DFT results

Compound & Space group & Case & Functional & Remark & Result \\
\hline
Ca$_{2}$Cu$_{4}$PtGe$_{3}$ & P$\bar{4}$m2, tetragonal & neutral Pt$_{\mathrm{Ge}}$ defect (4-fold site), 30-atom cell, from the pure elements & optB88-vdW & doubtful: it includes the strain energy of another functional's geometry & defect formation energy -0.41 eV \\
Zr$_{4}$GaC$_{2}$ & Cmcm, orthorhombic & Hf$_{\mathrm{Zr}}$ defect (4-fold site), 1 in 24 & r2SCAN & - & substitution energy 0.13 eV \\
YLuO$_{3}$ & R$\bar{3}$, rhombohedral & Ti$_{\mathrm{Y}}$ defect, 1 in 6 & DD-r2SCANH & - & calculated gap between filled and empty levels 4.081 eV; net spin moment of the cell 1 μB; largest spin moment on one atom 0.783 μB \\
Ga7AlP4As4 & R3m & - & HSE06 & - & calculated widest gap near the Fermi level 1.963 eV; calculated gap between filled and empty levels 1.963 eV \\
TaMoReSe6 & Cm & - & r2SCAN+rVV10 & - & volume 20.9 Å³/atom \\
Ru$_{2}$NiGeSi$_{2}$ & P4/mmm, tetragonal & (110) slab, 8.4 Å film & BEEF-vdW & - & density of states within about 0.2 eV of the Fermi level 0.478 states/eV per atom \\
Na$_{2}$LiTaS$_{4}$ & P$\bar{4}$2m, tetragonal & W$_{\mathrm{Ta}}$ defect, 1 in 4 & PBEsol & - & net spin moment of the cell 1.002 μB; largest spin moment on one atom 0.592 μB \\
TaMo$_{3}$Se$_{8}$ & Pmm2, orthorhombic & - & GFN1-xTB (tight binding) & - & calculated band gap 0.00 eV \\
In$_{2}$GaAlSb$_{4}$ & P$\bar{4}$m2, tetragonal & neutral V$_{\mathrm{Al}}$ defect, 32-atom cell, from the pure elements & PBEsol & doubtful & defect formation energy 1.85 eV \\
HfGeSiN$_{4}$ & Cm, monoclinic & Ta$_{\mathrm{Hf}}$ defect (6-fold site), 1 in 4 & rev-vdW-DF2 & doubtful: it includes the strain energy of another functional's geometry & substitution energy 1.60 eV \\
Ba$_{2}$MgGa$_{4}$Al$_{3}$ & C222, orthorhombic & Ge$_{\mathrm{Ga}}$ defect (site 3 of 3), 1 in 12 & HSE06 & - & density of states within about 0.4 eV of the Fermi level 0.231 states/eV per atom \\
Hf$_{2}$CN & I4$_{1}$/amd, tetragonal & (101) slab, 8.1 Å film & r2SCAN+D3(BJ)-ATM & - & work function 2.29 eV \\
MgPbP$_{2}$ & I$\bar{4}$2d, tetragonal & - & r2SCAN & - & mean electron mass 0.10 m_e \\
CaLa$_{2}$Ru & C2/m, monoclinic & - & HSE06 & doubtful: it includes the strain energy of another functional's geometry & energy of formation -0.24 eV/atom \\
SrPd$_{4}$Si & Pmma, orthorhombic & - & OFR2 & - & density of states within about 0.4 eV of the Fermi level 0.352 states/eV per atom \\
EuAl$_{3}$B$_{4}$O$_{12}$ & R32, rhombohedral & F$_{\mathrm{O}}$ defect (site 2 of 3), 1 in 24 & r2SCAN & doubtful: the reference from which the result counts may be unsound & substitution energy -1.08 eV \\